- Ge1 N3 Sr3 [R-3], (3-2-12) surface: DFT-r2SCAN surface energy 0.68 J/m2
- Br8 In6 Sn1 [R-3], (01-15) surface: r2SCAN+rVV10 (remark: perhaps lowered by a distortion) surface energy 0.18 J/m2
- Ge1 Mg1 O3 [Pbca], (001) surface: DFT-r2SCAN surface energy 1.10 J/m2
- Ga1 Si3 Ti2 [Amm2], (015) surface: DFT-r2SCAN surface energy 1.83 J/m2
- Nb6 Pd1 Rh1 [Pm-3], (221) surface: DFT-r2SCAN surface energy 2.61 J/m2
- In1 N2 Zr3 [P63/mmc], (0001) surface: DFT-r2SCAN surface energy 1.84 J/m2
- Bi1 Cu1 [Pmma], (001) surface: r2SCAN+rVV10 surface energy 0.24 J/m2
- Ga4 Sb2 Se1 Sn1 [I-42m], (211) surface: r2SCAN+rVV10 surface energy 0.67 J/m2
- MnFeGa [Pnma], (013) surface: DFT-r2SCAN surface energy 1.82 J/m2
- Al2 N1 Nb3 [P4132], (111) surface: DFT-r2SCAN surface energy 2.30 J/m2
- Ba1 Mg1 O2 [Cmcm], (130) surface: DFT-r2SCAN surface energy 0.76 J/m2
- Ba4 Pd3 [I-43d], (100) surface: DFT-r2SCAN surface energy 0.48 J/m2